First-principles data

a single Pt adatom on Ir(110) | transition-state theory on RPBE with PBEsol's prefactor (remark: the same calculation in r2SCAN+rVV10 missed its lab check on barriers; the prefactor is assumed, and may be tenfold off) | kex per path, adatom ↔ surface atom (T = 25 °C): 6.2e-08 s⁻¹ | kex per path, adatom ↔ surface atom (T = 100 °C): 0.00049 s⁻¹ | kex per path, adatom ↔ surface atom (T = 250 °C): 13 s⁻¹ | kex per path, adatom ↔ surface atom (T = 400 °C): 3900 s⁻¹
single Co adatom on Mo-substituted Cu(111) (Mo in 1/4 of the top layer) | transition-state theory on RPBE with PBEsol's prefactor (remark: not checked against measurements; functionals disagree on its spin; the added element's arrangement is assumed; the prefactor is assumed, and may be tenfold off) | kex per path, adatom ↔ surface atom (T = 25 °C): 43 s⁻¹ | kex per path, adatom ↔ surface atom (T = 100 °C): 6300 s⁻¹ | kex per path, adatom ↔ surface atom (T = 250 °C): 1.9e+06 s⁻¹ | kex per path, adatom ↔ surface atom (T = 400 °C): 4.3e+07 s⁻¹